Computed values

Mg$_2$IrPtCu$_4$ intermetallic (I4/mmm, #139) | SevenNet-l3i5 (machine-learned potential) | incompressibility: 136 GPa
2H-ZnSe, uniaxial strain ε = +3% along [1-100] | HSE06 hybrid DFT | calculated lowest direct bandgap: 2.349 eV; vs measured: unstrained ZnSe (wurtzite, P63mc): band gap 2.8 eV (0 K, direct)